Computed values

We ran r2SCAN meta-GGA on W9Au3C8 [P-6m2] and found that its ρ is 16.55 g/cm^3, its decomposition energy (negative if stable) is 35 meV per atom, its atomization energy per atom is 7.25 eV per atom and its DOS(EF) is 0.15 per eV per atom. We ran r2SCAN meta-GGA on Co3Ir(0001) [P63/mmc] (slab: large) and found that its O adsorption energy (r2SCAN) is -0.13 eV. We ran the tool for HSE06 with many-body dispersion on Ge2As2Te5 [P-3m1] (scheme: MBD-FI, parts: layers) and found that its exfoliation energy (HSE06, no vdW correction) is -3.2 meV/Å^2. We ran r2SCAN meta-GGA on a neutral vacant Nb site in monoclinic SrNb2O6 (Nb-rich conditions) and found that its formation enthalpy is 13.99 eV. We ran r2SCAN meta-GGA on Ca2Cu2Si(103) [I4/mmm] (remark: perhaps lowered by a distortion) and found that its surface energy σ is 0.65 J m⁻². We ran r2SCAN meta-GGA on Sc2TaC2Br [R-3m] and found that its ΔEf is -0.90 eV per atom. When NbFeGa2 [Pbam] is calculated with r2SCAN meta-GGA, the ρ is 8.07 g/cm^3, the atomization energy per atom is 4.44 eV per atom and the DOS(EF) is 0.426 per eV per atom. When NaBe2AlO4 [R-3m] is calculated with HSE06 hybrid DFT, the calculated energy band gap is 7.52 eV. We ran r2SCAN meta-GGA on ZrGa3(112) [I4/mmm] and found that its vacuum work function is 3.80 eV. When K2HgGeS4 [I-42m] is calculated with r2SCAN meta-GGA, the ρ is 3.99 g/cm^3, the decomposition energy (negative if stable) is 16 meV per atom and the atomization energy per atom is 3.11 eV per atom. When TaW6Pt [P4/nmm] is calculated with r2SCAN meta-GGA, the ΔEf is -0.15 eV per atom. When HfMnNi4(111) [F-43m] is calculated with r2SCAN meta-GGA, the adsorption energy of the undissociated N2 molecule with the r²SCAN meta-GGA is -1.06 eV. When ThNiRhAl2 [P4/nmm] is calculated with DFT-LDA, the elastic shear modulus is 45 GPa and the E-modulus is 121 GPa. We ran r2SCAN meta-GGA on Nb2WRe5N12 [Amm2] (remark: 48% if the elements aren't told apart) and found that its area fraction of the dominant facet family in the Wulff shape is 33 %. When Ba6Al2Te3O18 [Immm] is calculated with r2SCAN meta-GGA, the elastic shear modulus is 70 GPa and the E-modulus is 177 GPa. When K2Cu3AlTe4 [C222] is calculated with HSE06 with spin-orbit coupling, the calculated energy band gap is 1.72 eV. We ran r2SCAN meta-GGA on a neutral vacant Fe site in MnFeNi4Rh2 [P4mm] (Fe-rich conditions) and found that its formation enthalpy is 2.64 eV. When TlCuF3 [I4/mcm] is calculated with r2SCAN meta-GGA, the ρ is 7.50 g/cm^3, the decomposition energy (negative if stable) is -32 meV per atom and the atomization energy per atom is 3.63 eV per atom. We ran r2SCAN meta-GGA on Mn4Al5Si3 [Cm] and found that its ρ is 4.99 g/cm^3, its decomposition energy (negative if stable) is 67 meV per atom, its atomization energy per atom is 3.98 eV per atom and its DOS(EF) is 0.21 per eV per atom. When CsW9GaSb4 [P4/mmm] is calculated with a learned potential, on a structure that the potential relaxed and DFT didn't, the mean atomic volume of the structure optimised with a machine-learned potential and not with DFT is 21.75 Å3/atom, the formation energy from a machine-learning potential on its own relaxed structure without DFT relaxation is 0.110 eV per atom and the energy relative to competing phases from a machine-learning potential, on a geometry optimized with the potential but not with DFT is 233 meV per atom. We ran HSE06 hybrid DFT on Cu3PaSe4 [P-43m] and found that its calculated energy band gap is 1.27 eV. When Sr8Bi3SbTe2 [P1] is calculated with r2SCAN+rVV10, the ρ is 5.62 g/cm^3, the decomposition energy (negative if stable) is -5 meV per atom and the atomization energy per atom is 3.64 eV per atom. When VO2(B) [C2/m] is calculated with HSE06 hybrid DFT, the calculated direct band gap is 1.31 eV. We ran r2SCAN meta-GGA on Si2SeS3 [C2] and found that its ΔEf is -0.67 eV per atom. When Y3BiO6 [Ia-3] is calculated with r2SCAN meta-GGA, the V/N is 15.5 Å3/atom. We ran r2SCAN meta-GGA on the (101) surface of ZrSn2 [Fddd] and found that its surface energy σ is 1.16 J m⁻². When Be3Ga2Si6O18 [C2] is calculated with r2SCAN meta-GGA, the V/N is 11.7 Å3/atom. We ran r2SCAN+rVV10 on Sn4TeS3 [Pm] and found that its magnetic moment per atom is 0.00 μB per atom. When the (102) surface of ZnBeS2 [I-42d] is calculated with r2SCAN meta-GGA, the VBM depth below vacuum is 6.56 eV. When Sr4Ru7Sb8 [Pmma] is calculated with r2SCAN meta-GGA, the elastic shear modulus is 42 GPa and the E-modulus is 108 GPa. We ran r2SCAN meta-GGA on Na3VO4(110) [I-42m] and found that its surface energy σ is 0.53 J m⁻². We ran r2SCAN+rVV10 on β-TeO3 and found that its ρ is 6.45 g/cm^3, its decomposition energy (negative if stable) is -79 meV per atom and its atomization energy per atom is 3.77 eV per atom. Measurements on TeO3 (R-3c) find a density of 5.08 g/cm³ (288 to 298 K).